Calculated properties

formula	symmetry	system	method	quadrupole coupling eQVzz/h of ²⁷Al [MHz]	field-gradient asymmetry η	net spin on the atom (in its Voronoi cell) [electrons]	net s spin on the atom (in its PAW sphere) [electrons]	net p spin on the atom (in its PAW sphere) [electrons]	net d spin on the atom (in its PAW sphere) [electrons]
alpha-Al2O3	R-3c	Zn on Al's site next to interstitial H, charge +2, spin 1, about C1 symmetry, nucleus: Al with 6 O at 1.82 to 2.00 Å, 3.25 Å from the atom with the most spin	HSE06	-2.55	0.35	-0.009	-0.003	-0.005	-0.002
wurtzite AlN	P63mc	Sc on Al's site next to a vacancy of N, charge -2, spin 1/2, about C1 symmetry, nucleus: Al with 4 N at 1.86 to 1.90 Å, 5.27 Å from the atom with the most spin	HSE06	-2.75	0.78	0.010	0.003	0.004	0.001